1. NH4AgWS4 (I-4): r2SCAN+rVV10 n(Ag 4d) per atom summed over filled states 9.7, barycentre of the filled part of the Ag 4d band referenced to the valence band edge E_v -3.62 eV, n(W 5d) per atom summed over filled states 4.2, barycentre of the filled part of the W 5d band referenced to the valence band edge E_v -3.31 eV, n(N 2p) per atom summed over filled states 4.2, barycentre of the filled part of the N 2p band referenced to the valence band edge E_v -9.21 eV
2. Ag2B2Se3S (C2): DFT-r2SCAN ⟨q_Bader⟩(Ag) 0.39 e, ⟨q_Bader⟩(B) 1.02 e, ⟨q_Bader⟩(Se) -0.58 e, ⟨q_Bader⟩(S) -1.08 e
3. FePS (P2/m): DFT-r2SCAN interband imaginary permittivity ε″ at 0.5 eV 16, interband imaginary permittivity ε″ at 0.75 eV 7.4, interband imaginary permittivity ε″ at 1 eV 6.2, interband imaginary permittivity ε″ at 1.25 eV 8.6, interband imaginary permittivity ε″ at 1.5 eV 11, interband imaginary permittivity ε″ at 2 eV 14
4. Sc2NiAl (P4/mmm): DFT-r2SCAN mean ε2 over 800–2500 nm (interband only, no Drude term) 30